MgCd2Se2Te in No. 156 by PBE => formation energy -0.72 eV/atom
Hf2ZrSe4Te2 in No. 156 by r2SCAN+rVV10 (remark: doubtful: it includes the strain energy of another functional's geometry) => formation energy -1.36 eV/atom